DFT results

HfSi₂, (0001)-oriented film, about 11 Å thick, with Nb for the outermost Hf by LDA → DOS within ~0.2 eV of E_F 0.640 states/eV per atom
Ni₃Pd₅Se₈ in C2/m by SevenNet-l3i5 (machine-learned potential) → mean atomic volume 17.8 Å^3/atom
Zr₄O in R3̄, neutral V_O center (site 1 of 2), 30-atom cell, Zr-rich by r2SCAN → ΔE_f -0.12 eV
InAl₃As₄ in P1 by HSE06 → cell parameter a 4.089 angstrom, lattice parameter b 7.080 angstrom, unit-cell edge length c 7.088 angstrom, crystallographic density D_x 4.252 g/cm3, average distance from each atom to its closest neighbor 2.473 angstrom, mean As–neighbor distance (4 nearest neighbors) 2.506 angstrom
RbNaMg2P2 in P4mm by PET-OMat-S+D3(BJ) (machine-learned potential) → bulk modulus B_0 27 GPa
CoNiCu₂ in R3m, neutral Cu_Ni center, 36-atom cell by PBEsol → DOS within ~0.4 eV of E_F 0.865 states/eV per atom, spin polarization near E_F -56.29 %, net μ_spin per cell 18.66 Bohr magnetons, maximum local spin moment 1.643 Bohr magnetons
(100)-oriented BaAg₂Ge₂ surface in I4/mmm, 6.8 Å film by optPBE-vdW → electron work function 3.84 eV
Hg₃Zn₅SSe₇ in Pm, neutral Sᵢ center, 32-atom cell by HSEsol → theoretical widest band gap in the vicinity of the Fermi level 1.167 eV, theoretical gap between the highest occupied and lowest unoccupied levels 1.167 eV
Ga₂Al₂N₃As in Cm, neutral Al_Ga center (site 4 of 4), 32-atom cell, from the pure elements by r2SCAN → ΔE_f -1.18 eV
Ba₂AuSn₃ in Fmmm, Al_Sn center (site 1 of 2), 1 in 12 by HSE06 (remark: doubtful: it includes the strain energy of another functional's geometry) → energy of substitution 0.31 eV
Hf3PtS4Te4 in P2/m by LDA → DOS within ~0.4 eV of E_F 0.297 states/eV per atom
Sc3Co2Pd in P4/mmm, (110) surface, 4.4 Å film by PBEsol+DMFT → largest long-lived d-shell local moment in the paramagnetic state 0.310 Bohr magnetons, largest unscreened (instantaneous) d-shell local moment 1.439 Bohr magnetons, quasiparticle mass enhancement 1/Z 1.282
FeNb₂S₆ in C2/m, two-dimensional (2D) nanosheet, 2 layers by PBEsol → magnetization M 0.24 μB/atom
(101̄1)-oriented alpha-quartz GeO₂ surface, 13.8 Å film by HISS → theoretical E_g 3.03 eV [experimental value: bulk GeO2 (hexagonal, quartz type, P3121): band gap 6.6 eV]
TaPdCu₄ in F4̄3m, Pt_Pd center, 1 in 4 by r2SCAN → energy of substitution -0.60 eV
CoS₂O₆F₂ in P3̄, neutral Sᵢ center, 33-atom cell by LDA+U → net μ_spin per cell 9 Bohr magnetons, maximum local spin moment 2.719 Bohr magnetons
YPt₅Pd₂ in Pbam, Cu_Pd center, 1 in 8 by MACE-MPA-0 (machine-learned potential) → energy of substitution 0.08 eV
Ca₂CdAg in P4/mmm by MS-B86bl → DOS within ~0.4 eV of E_F 0.686 states/eV per atom
Ba₃Mg₃Au₆Zn₂Cd in C2 by r2SCAN → formation energy -0.61 eV/atom
Ti₂TaSi₆ in C222 by r2SCAN+SOC → DOS within ~0.2 eV of E_F 0.277 states/eV per atom
(110)-oriented MoO₂ surface in Fm3̄m, 8.7 Å film by HISS → maximum local spin moment 1.473 Bohr magnetons
(010)-oriented Pt₅Sn surface in Cmmm, 11.9 Å film by HSE06 → DOS within ~0.2 eV of E_F 0.607 states/eV per atom
Na₆S₂O₉ in I4/mmm, neutral V_S center, 34-atom cell by HSE06 → theoretical widest band gap in the vicinity of the Fermi level 2.522 eV, theoretical gap between the highest occupied and lowest unoccupied levels 2.522 eV, net μ_spin per cell 6 Bohr magnetons, maximum local spin moment 1.290 Bohr magnetons
Pd₆AuSn₁₂ in R3̄ by MS-PBEl (remark: doubtful) → DOS within ~0.4 eV of E_F 0.469 states/eV per atom
(101)-oriented FeCo₃Ga₂ surface in P4/mmm, 8.1 Å film by HISS → electron work function 4.22 eV
MgCuIn₄ in I4/mcm, Cd_Mg center, 1 in 4 by HSE06 → DOS within ~0.4 eV of E_F 0.267 states/eV per atom
In₇As₂Sb₅ in P1, Ga_In center (site 1 of 7), 1 in 14 by r2SCAN → energy of substitution 0.03 eV
MgCr₅Te₈ in F4̄3m by r2SCAN → formation energy -0.52 eV/atom
La₃TiBi₅ in P6₃/mcm, Ca_La center, 1 in 12 by PBEsol → DOS within ~0.4 eV of E_F 0.411 states/eV per atom
MgCd₂STe₂ in P3m1 by PBEsol → effective mass of electrons 0.11 m₀
TaSn₃S₆Se₂ in Pm by rVV10 → mean atomic volume 24.3 Å^3/atom
(112̄0)-oriented corundum-type In₂S₃ surface, 9.9 Å film by LDA → E_vac − E_VBM 6.33 eV